Calculations on As1 C1 Cr4 Zn2 (P-3m1) with DFT (r2SCAN) (remark: doubtful) yield an elastic stiffness coefficient c44 of 57.74 GPa, a VRH Poisson's ratio of 0.261, a speed of sound (longitudinal, polycrystalline) of 4.758 km/s, a transverse elastic wave velocity in the polycrystal of 2.707 km/s and a θD from elastic constants of 374.7 K.
With Stillinger-Weber (force field), we obtain for Hg1 S1 Se4 Zn4 (R3m) an elastic stiffness coefficient c44 of 25.15 GPa, a VRH Poisson's ratio of 0.323, a speed of sound (longitudinal, polycrystalline) of 4.163 km/s, a transverse elastic wave velocity in the polycrystal of 2.130 km/s and a θD from elastic constants of 249.2 K.
Calculations on S4 Sn1 Zr1 (P-4m2) with PET-OMat-S (machine-learned potential) yield an elastic stiffness coefficient c44 of 28.86 GPa, a VRH Poisson's ratio of 0.238, a speed of sound (longitudinal, polycrystalline) of 4.210 km/s, a transverse elastic wave velocity in the polycrystal of 2.468 km/s and a θD from elastic constants of 281.5 K.
With SevenNet-l3i5 (machine-learned potential), we obtain for Ti2V3N5 (P-6m2) an elastic stiffness coefficient c44 of 70.41 GPa, a VRH Poisson's ratio of 0.333, a speed of sound (longitudinal, polycrystalline) of 8.437 km/s, a transverse elastic wave velocity in the polycrystal of 4.222 km/s and a θD from elastic constants of 672.7 K.